DFT results

According to DFT (PBEsol), hcp Au [P63/mmc] has a density of states within about 0.2 eV of the Fermi level of 0.305 states/eV per atom, a mean Fermi velocity of 12.78 10⁵ m/s, a shear modulus (Hill average) of 30.06 GPa, a Young's modulus (Hill average) of 85.26 GPa, an elastic constant C11 of 222.3 GPa and an elastic constant C12 of 167.1 GPa. As measured, Au (Fm-3m) has a Young's modulus of 78 GPa (293 K). As measured, Au (fcc, Fm-3m) has a shear modulus of 28 GPa (polycrystal). At the DFT (PBE) level, Al2In2S5O [C2, No. 5] (-1% uniaxial strain along [100]) shows a hole mass (harmonic mean over directions) of 0.522 m_e. According to DFT (PBE), HgZnS2 [P3m1] (-0.8% uniaxial strain along [0001]) has a volume of 23.3 Å³ per atom. At the PET-OMat-S (machine-learned potential) level, ZrHf4C2N3 [Imm2, No. 44] shows a volume of 12.1 Å³ per atom.